Compound	Space group	System	Method	Remark	Result
monoclinic HfO₂	-	tin-on-hafnium substitution, net magnetization 1 μB (q = +1), 0 μB (q = 0)	HSE06 + one-dimensional multiphonon theory	the host also self-traps holes; from an extrapolated curve; near or past the s-wave limit, so it only shows fast capture; such values missed their lab check badly, and real capture can be far faster	direct multiphonon capture cross-section at 300 K (hole capture at charge 0) 4.1e-16 cm²; direct multiphonon capture cross-section at 150 K (hole capture at charge 0) 2.6e-17 cm²; direct multiphonon capture cross-section at 450 K (hole capture at charge 0) 1.4e-15 cm²; direct multiphonon capture coefficient at 300 K (hole capture at charge 0) 2.7e-09 cm³/s; activation energy of the capture cross-section near 300 K (hole capture at charge 0) 0.09 eV
wurtzite AlN	P63mc	C on N's site, net spin 1 μB at charge 0 and 0 μB at charge -1	HISS + one-dimensional multiphonon theory with HSE06 coupling	this level is far from its measurements; from an extrapolated curve; other routes probably dominate; near or past the s-wave limit, so it only shows fast capture; such values missed their lab check badly, and real capture can be far faster	direct multiphonon capture cross-section at 300 K (hole capture at charge -1) 5.2e-17 cm²
4H-SiC	-	hydrogen-nitrogen pair (Hᵢ–N_C), quasi-cubic C site, spin moment 1 μB in charge state +1 and 0 μB in charge state 0	DD-r2SCAN + one-dimensional multiphonon theory with HSE06 coupling	one charge is never the lowest (negative U); such values missed their lab check badly, and real capture can be far faster	direct multiphonon capture cross-section at 300 K (hole capture at charge 0) 5.9e-15 cm²
GaN	-	vacancy-cadmium pair (Va_N–Cd_Ga), net magnetization 0 μB (q = +2), 1 μB (q = +1)	DD-r2SCAN + one-dimensional multiphonon theory with HSE06 coupling	one charge is never the lowest (negative U); other routes probably dominate; such values missed their lab check badly, and real capture can be far faster	direct multiphonon capture cross-section at 300 K (hole capture at charge +1) 8.8e-19 cm²
InGaZnO₄	No. 10	sulfur-on-oxygen substitution, cation-ordered structure, O site coordinated by 3 In + 1 Zn (mean distance 2.12 Å), total magnetic moment 0 μB for q = +4 and 1 μB for q = +3	HISS + one-dimensional multiphonon theory with HSE06 coupling	it has rearranged away from the named sites; one charge is never the lowest (negative U); an unsure charge correction; from an extrapolated curve; other routes probably dominate; such values missed their lab check badly, and real capture can be far faster	direct multiphonon capture cross-section at 300 K (electron capture at charge +4) 2.5e-16 cm²
beta-Si₃N₄	-	silver-on-silicon substitution, net magnetization 4 μB (q = +1), 3 μB (q = 0)	HSE06 + one-dimensional multiphonon theory	the spin is unsure; such values missed their lab check badly, and real capture can be far faster	direct multiphonon capture cross-section at 300 K (hole capture at charge 0) 1e-15 cm²; direct multiphonon capture cross-section at 150 K (hole capture at charge 0) 1.5e-15 cm²; direct multiphonon capture cross-section at 450 K (hole capture at charge 0) 8.5e-16 cm²; direct multiphonon capture coefficient at 300 K (hole capture at charge 0) 1.2e-08 cm³/s; activation energy of the capture cross-section near 300 K (hole capture at charge 0) -0.01 eV
α-quartz SiO2	P3221	Ge on Si's site, net spin 0 μB at charge 0 and 1 μB at charge -1	HISS + one-dimensional multiphonon theory with HSE06 coupling	the same atoms are lower as another defect; one vibration describes it poorly; from an extrapolated curve; such values missed their lab check badly, and real capture can be far faster	direct multiphonon capture cross-section at 300 K (electron capture at charge 0) 1.7e-20 cm²
c-In₂O₃	-	iron-on-indium substitution, 6-fold O-coordinated In site, mean distance 2.19 Å, total magnetic moment 4 μB for q = +1 and 5 μB for q = 0	HISS + one-dimensional multiphonon theory with HSE06 coupling	other routes probably dominate; such values missed their lab check badly, and real capture can be far faster	direct multiphonon capture cross-section at 300 K (electron capture at charge +1) 1.7e-23 cm²
β-Ga₂O₃	No. 12	silver-on-gallium substitution, 6-fold O-coordinated Ga site, mean distance 2.00 Å, total magnetic moment 1 μB for q = -1 and 0 μB for q = -2	DD-r2SCAN + one-dimensional multiphonon theory with HSE06 coupling	depends on where the coupling is taken; such values missed their lab check badly, and real capture can be far faster	direct multiphonon capture cross-section at 300 K (electron capture at charge -1) 7.3e-17 cm²
Si	-	tin-sulfur pair (Sn_Si–S_Si), net magnetization 0 μB (q = +2), 1 μB (q = +1)	r2SCAN + one-dimensional multiphonon theory with HSE06 coupling	other routes probably dominate; such values missed their lab check badly, and real capture can be far faster	direct multiphonon capture cross-section at 300 K (hole capture at charge +1) 1.7e-21 cm²
Si₂N₂O	No. 36	vacant nitrogen site, net magnetization 0 μB (q = -1), 1 μB (q = -2)	DD-r2SCAN + one-dimensional multiphonon theory with HSE06 coupling	such values missed their lab check badly, and real capture can be far faster	direct multiphonon capture cross-section at 300 K (electron capture at charge -1) 4e-18 cm²
monoclinic ZrO₂	No. 14	sulfur-on-oxygen substitution, 3-fold Zr-coordinated O site, mean distance 2.09 Å, total magnetic moment 1 μB for q = +1 and 0 μB for q = 0	HSE06 + one-dimensional multiphonon theory	it has rearranged away from the named sites; one charge is never the lowest (negative U); other routes probably dominate; depends on where the coupling is taken; such values missed their lab check badly, and real capture can be far faster	direct multiphonon capture cross-section at 300 K (electron capture at charge +1) 3.5e-21 cm²; direct multiphonon capture cross-section at 150 K (electron capture at charge +1) 1.3e-22 cm²; direct multiphonon capture cross-section at 450 K (electron capture at charge +1) 7.5e-20 cm²; direct multiphonon capture coefficient at 300 K (electron capture at charge +1) 2.3e-14 cm³/s; activation energy of the capture cross-section near 300 K (electron capture at charge +1) 0.18 eV
diamond-cubic Ge	Fd-3m	Sb on Ge's site next to a vacancy of Ge, net spin 1 μB at charge -2 and 0 μB at charge -3	HISS + one-dimensional multiphonon theory with HSE06 coupling	other routes probably dominate; such values missed their lab check badly, and real capture can be far faster	direct multiphonon capture cross-section at 300 K (electron capture at charge -2) 1e-17 cm²
α-Al2O3	R-3c	Y on Al's site, net spin 1 μB at charge +1 and 0 μB at charge 0	HISS + one-dimensional multiphonon theory with HSE06 coupling	from an extrapolated curve; such values missed their lab check badly, and real capture can be far faster	direct multiphonon capture cross-section at 300 K (hole capture at charge 0) 3e-17 cm²